formula  theory  remark  result
surface-bound HCl on (001)-oriented, Mo/N-terminated beta-phase Mo₂N  rev-vdW-DF2  some starts fell apart, so it may be short-lived  smallest bond length between Cl of the adsorbate and Mo of the surface 2.69 Å; d_Cl–H of the adsorbed species 1.31 Å
CH₃Cl on Mo(321)  rev-vdW-DF2  -  smallest bond length between Cl of the adsorbate and Mo of the surface 2.55 Å; largest C-H bond length inside the adsorbate 1.10 Å; d_C–Cl of the adsorbed species 1.87 Å